Within HSE06 hybrid DFT, the (100) surface of CdSbSe2I (C2/m) (13.5 Å film) is found to have an average nearest-neighbor distance of 2.684 Å, a geometric slab thickness excluding atomic radii of 11.83 Å and a separation of the closest pair of atoms of 2.541 Å.
A (110) slab of tetragonal NiRh4 (I4/m) (d_slab = 12.5 Å) was studied in r2SCAN meta-GGA, where its average nearest-neighbor distance equals 2.567 Å, its geometric slab thickness excluding atomic radii equals 11.36 Å and its separation of the closest pair of atoms equals 2.507 Å.
Within r2SCAN meta-GGA, a (110) slab of tetragonal Ag4HfMg5 (P4/mmm) (d_slab = 6.7 Å) is found to have an average nearest-neighbor distance of 2.799 Å, a geometric slab thickness excluding atomic radii of 4.867 Å and a separation of the closest pair of atoms of 2.740 Å.
Within DFT (PBEsol), a (010) slab of monoclinic AgMgCl3 (P21/m) (d_slab = 13.0 Å) is found to have an average nearest-neighbor distance of 2.418 Å, a geometric slab thickness excluding atomic radii of 11.92 Å and a separation of the closest pair of atoms of 2.319 Å.
Within DFT (PBEsol), a (0001) slab of rhombohedral Zn3Au3Ti (R-3) (d_slab = 12.0 Å) is found to have an average nearest-neighbor distance of 2.514 Å, a geometric slab thickness excluding atomic radii of 9.952 Å and a separation of the closest pair of atoms of 2.493 Å.
The (10-10) surface of Pt2PdSn6 (P-3m1) (3.9 Å film) was studied in DFT (PBEsol), where its average nearest-neighbor distance equals 2.669 Å, its geometric slab thickness excluding atomic radii equals 3.048 Å and its separation of the closest pair of atoms equals 2.635 Å.
A (110) slab of tetragonal FeSc2Mg (P4/mmm) (d_slab = 6.6 Å) was studied in r2SCAN meta-GGA, where its average nearest-neighbor distance equals 2.726 Å, its geometric slab thickness excluding atomic radii equals 4.492 Å and its separation of the closest pair of atoms equals 2.504 Å.
Within r2SCAN meta-GGA, a (100) slab of tetragonal Tl2PdNaF6 (I4/mmm) (d_slab = 5.9 Å) is found to have an average nearest-neighbor distance of 2.187 Å, a geometric slab thickness excluding atomic radii of 5.328 Å and a separation of the closest pair of atoms of 1.938 Å.